Simulation summary

compound & method & remark & φ_Bn [eV] & φ_Bp [eV] \\
\hline
cubic Al(100)/cubic MgO(100) interface, lattice match 2 & r2SCAN+rVV10 with HSE06 band edges & this method failed a lab check: a barrier's change between two metals on one substrate & 2.89 & 3.80 \\
Pnnm Pd2B(010) on P63mc BeO(11-20) & r2SCAN+rVV10 with HSE06 band edges & this method failed a lab check: a barrier's change between two metals on one substrate & 5.16 & 4.43 \\